Simulation summary

| Crystal | Space group | System | Method | Remark | Result |
|---|---|---|---|---|---|
| Ru(0001) + 1/4 ML O (hcp hollows, 2×2) | - | band of the bend of CH bonded to two C and Ru (the 5th highest in wavenumber of 5 such; one mode per cell) at the reacting site after the step RuCp2 → C10H9Ru* + H* (RuCp2 dissociates at a C-H bond of a ring), 1.0 nm² cell | rev-vdW-DF2 | not checked against measurements; the product may have lower forms | infrared band strength per cell for out-of-plane polarisation 2.1 km/mol |
| carbon (C) | Fd-3m | S_C–Be_C, charge -1, spin 1/2, about Cs symmetry, nucleus: Be with 3 C at 1.61 Å and 1 S at 1.76 Å, part of the defect, 1.76 Å from the atom with the most spin | DD-PBE0 on HSE06 geometries | - | A_iso(⁹Be) 1.31 MHz; ⁹Be anisotropic hyperfine parameter b (A∥ = a + 2b) -0.34 MHz; CQ(⁹Be) 1.75 MHz; spin-up minus spin-down electron count in the atom's Voronoi cell 0.005 electrons |